{"formula": "cubic Y2O3", "sg": "Ia-3", "case": "O self-interstitial paired with the O self-interstitial, charge -1, spin 1/2, about C1 symmetry, nucleus: Y with 7 O at 2.22 to 2.47 Å, 2.31 Å from the atom with the most spin", "xc": "HSE06", "remark": "this charge is never the stable one; the isotropic part lacks core polarization", "isotropic ⁸⁹Y hyperfine coupling a [MHz]": -7.56, "axial ⁸⁹Y hyperfine coupling b (A∥ = a + 2b) [MHz]": -2.42}